DFT results

monoclinic HfO2 (P21/c), interstitial Ir, net spin 0 μB at charge +3 and 1 μB at charge +2; HSE (remark: a lower electronic state was found; the host also self-traps holes; such energies were too low in their lab check); vertical photoionization energy (hole release from charge +3) 4.48 eV
β-Si3N4 (P63/m), phosphorus replacing nitrogen (P(N)), N site with 3 Si ligands, mean bond length 1.74 Å, net spin moment 0 μB when the charge is 0 and 1 μB when it is -1; HSE (remark: one charge is never the lowest (negative U); such energies were too low in their lab check); vertical photoionization energy (electron release from charge -1) 2.35 eV; vertical emission energy if radiative (hole capture at charge -1) 3.42 eV
hexagonal GaN, gallium-on-nitrogen antisite (Ga(N)), total spin moment of 2 μB in the 0 charge state and 1 μB in the -1 charge state; r²SCAN (remark: such energies were too low in their lab check); vertical photoionization energy (electron release from charge -1) 0.78 eV; vertical emission energy if radiative (hole capture at charge -1) 1.58 eV
monoclinic ZrO2, fluorine in an interstitial position (F(i)), total magnetic moment 2 μB for q = +1 and 1 μB for q = 0, metastable configuration at q = 0; HSE (remark: the same atoms are lower as another defect; the host also self-traps holes; such energies were too low in their lab check); vertical photoionization energy (hole release from charge +1) 2.22 eV